## CaGa2As2 (P6_3/mmc, No. 194), gallium-site indium, site fraction 1/28
AM05 results
remark: doubtful: it includes the strain energy of another functional's geometry
substitution energy: 0.25 eV

## trirutile MgBi2O6, oxygen-site fluorine (site 1 of 2), site fraction 1/24
r2SCAN results
substitution energy: -1.95 eV

## GaAl3Sb4 (Pm), In substituting for Ga, 1 in 4
PBEsol results
substitution energy: 0.11 eV

## Ti2Rh4Ni2B (I4/mmm, No. 139), titanium-site vanadium, site fraction 1/8
rev-vdW-DF2 results
remark: doubtful: it includes the strain energy of another functional's geometry
substitution energy: 1.52 eV

## MgHgSi2P4 (I-4), Ag substituting for Mg, 1 in 8
vdW-DF2 results
remark: doubtful: it includes the strain energy of another functional's geometry
substitution energy: 2.53 eV

## CdSe (Fm-3m), Bi substituting for Se, 1 in 16
optB88-vdW results
remark: doubtful: it includes the strain energy of another functional's geometry
substitution energy: 1.89 eV

## Hf2Nb2VC5 (R-3m, No. 166), niobium-site tantalum, site fraction 1/8
PBEsol results
remark: doubtful: the cell isn't fully relaxed
substitution energy: -0.18 eV

## Ba2BiTaO6 (R-3), Al substituting for Ta, 1 in 4
r2SCAN+rVV10 results
substitution energy: 3.93 eV

## A15 V3Pd (Pm-3n), Cd substituting for Pd, 1 in 8
PBEsol results
substitution energy: 1.72 eV

## K2LiGaAs2 (Cmce), Pb substituting for Ga, 1 in 4
vdW-DF2 results
remark: doubtful: it includes the strain energy of another functional's geometry
substitution energy: 1.12 eV

## GaAl6P4As3 (Imm2, No. 44), phosphorus-site carbon (site 2 of 2), site fraction 1/8
PBEsol results
substitution energy: 2.34 eV

## TiTaMoRu (F-43m, No. 216), molybdenum-site hafnium, site fraction 1/8
HSE06 results
substitution energy: 0.89 eV